Simulation summary

[HSE06] rubidium auride oxide (Pnma, No. 62): calculated Eg (direct) = 1.81 eV
[r2SCAN+U] spinel Mn ferrite (Fd-3m, No. 227): G-modulus = 65 GPa, tensile modulus = 172 GPa
[r2SCAN] La₂Rh₃Bi₂ (I2₁3, No. 199): density = 9.65 g/cc, energy relative to competing phases = -28 meV per atom, cohesive energy Ec = 4.89 eV per atom, DOS(EF) = 0.43 per eV per atom
[r2SCAN] YCo₄Cu (P-6m2, No. 187): magnetic moment per atom = 0.98 μB per atom
[r2SCAN+rVV10] Cu₂MgGeSe₄ (Pc, No. 7): G-modulus = 24 GPa, tensile modulus = 65 GPa
[HSE06] BeSi₂O₅ (Aem2, No. 39): calculated energy gap = 7.84 eV
[r2SCAN with spin-orbit coupling, self-consistent] tricobalt boride (Pnma, No. 62): MAE per unit volume K in r2SCAN with self-consistent spin-orbit coupling = 0.98 MJ/m³, E_MCA per magnetic atom (self-consistent r2SCAN+SOC) = 0.076 meV
[PBEsol] TiNb₃VTe₂Se₆ (P6₃/mmc, No. 194), (0001)-oriented surface, alternative termination: surface energy per unit area = 0.78 J m⁻²
[r2SCAN+rVV10] MnTiTe₂ (P6₃/mmc, No. 194): density = 6.40 g/cc, cohesive energy Ec = 3.94 eV per atom
[r2SCAN] AgZrNS (Pmmn), (101) surface: surface energy per unit area = 0.73 J m⁻²
[r2SCAN+DMFT at 600 K with a fixed double counting, paramagnetic] YCo₁₀Al₂ (Immm, No. 71), double counting: fixed, bands: r2scan, kelvin: 600: Eg (DMFT, paramagnetic) = 0.0 eV, largest PM-state long-lived site magnetic moment along one axis calculated with DMFT = 0.65 μ_B, largest equal-time local moment along one axis in DMFT = 1.55 μ_B
[r2SCAN+rVV10] CuNbN2 (R-3m): V/N = 12.3 A^3/atom
[r2SCAN] Ba₂Au (P4/mmm, No. 123): V/N = 48.2 A^3/atom
[r2SCAN] EuPtTiTe₅ (Cmc2₁, No. 36): V/N = 28.7 A^3/atom
[r2SCAN] AlHfVO6 (P21/c): formation enthalpy = -3.10 eV per atom
[r2SCAN] ScTa₆Ge (P4/nmm, No. 129): V/N = 18.3 A^3/atom
[r2SCAN] Zr2SbO6 (Cc): V/N = 12.1 A^3/atom
[r2SCAN] Th₃Mo₂Os₅ (P-6m2, No. 187): density = 15.94 g/cc, energy relative to competing phases = 53 meV per atom, cohesive energy Ec = 7.13 eV per atom, DOS(EF) = 0.99 per eV per atom
[r2SCAN+rVV10] La₂Co₂S₅ (Cmc2₁, No. 36): magnetic moment per atom = 0.00 μB per atom
[r2SCAN] AuGaHfO₃ (P2₁/c, No. 14): V/N = 12.9 A^3/atom
[PBEsol] FeAl2B2 (P4/mbm): V/N = 9.4 A^3/atom
[HSE06] Na₆MgSi₈ (Pa-3, No. 205): calculated energy gap = 2.30 eV
[r2SCAN+rVV10] Ag2CuPO4 (P21) (remark: the magnetic order is undecided): maximum on-site magnetic moment = 0.63 μ_B, volume magnetization μ0M = 0.11 T, magnitude of the spin polarisation of the Fermi-level density of states = 81 %, energy gain of the FM state over the most stable alternative spin configuration = 0.0 meV per magnetic atom
[r2SCAN+rVV10] PtAlCrSe4 (P3m1): V/N = 21.5 A^3/atom